Crystal	Symmetry	Method	Remark	Formation energy [eV/atom]	measured
In$_3$GaSe$_2$S$_2$	R3m	rVV10	-	-0.56	-
antifluorite Mg2Ge	Fm-3m	MS0	-	-0.27	formation enthalpy = -0.399 eV/atom (CaF2 type (C1), 298 K)
A15 Mo$_3$Sn	-	r2SCAN+rVV10	-	0.03	-
Mg$_2$Y$_2$CuAu$_3$	I4mm	PET-MAD-S 1.6 (machine-learned potential)	-	-0.60	-
Ba$_2$ZrTaO$_6$	Fm$\bar{3}$m	HSE06	doubtful: it includes the strain energy of another functional's geometry	-3.22	-
TiTaW$_2$	Pmmm	r²SCAN	-	0.00	-
Cr$_3$PtN	Pm$\bar{3}$m	HSE06	not the ground state; doubtful	0.37	-
Ta$_2$WRu	Fm$\bar{3}$m	PBEsol	-	-0.27	-
TaRhCu$_2$	I4/mmm	r²SCAN	-	-0.17	-
Hf2NbCN2	Imm2	r²SCAN	-	-1.48	-
LiAl$_2$TaO$_6$	Pnnm	PBEsol	-	-2.81	-
AlZrZn$_2$	P4/mmm	vdW-DF-cx	doubtful: it includes the strain energy of another functional's geometry	-0.23	-
In2GaAl2Sb5	Imm2	LDA	-	-0.10	-
Pd$_2$AuAl$_3$	P4/mmm	SOGGA	-	-0.72	-
In$_2$Al$_5$Sb$_4$As$_3$	R3m	LDA	-	-0.24	-
BaMgTe2	R3m	SCAN	-	-1.38	-